Crystal, Symmetry, Functional, Remark, Energy of formation [eV/atom], experiment
AgCuAsO4, #82, GGA-PBEsol, -, -0.78, -
InBN2, I-42d, PET-MAD-S 1.6+D3(BJ) (machine-learned potential), -, -0.47, -
InGa5Sb3As3, #156, rVV10, doubtful: it includes the strain energy of another functional's geometry, -0.15, -
AgNCO, #11, LDA, doubtful: it includes the strain energy of another functional's geometry, -0.31, "formation enthalpy -95.4 kJ/mol, or -0.2472 eV/atom"